Simulation summary

r2SCAN gives Ru segregated at the Σ9 (114)[1-10] symmetric tilt grain boundary in fcc Cu (A = 1.08 nm² per solute) (remark: not checked against measurements) a free-surface segregation energy from a substitutional site in bulk Cu (negative if bound) (solute at its most stable site on either fracture surface) of 0.16 eV.
r2SCAN predicts that interfacial As in the Cu(111)/Si3N4(0001) coincidence interface (beta polymorph of Si3N4) (A = 0.50 nm² per solute, coincidence lattice of 9:1 surface meshes, azimuthal rotation 0°, Si3N4 strained by -0.3% and -0.3%) (remark: not checked against measurements; an idealized interface, with no sites tried inside the Si3N4; the conductor would break within itself first; the fracture surfaces are metastable) has a free-surface segregation energy from a substitutional site in bulk Cu (negative if bound) (solute on the Cu fracture surface) of -1.67 eV.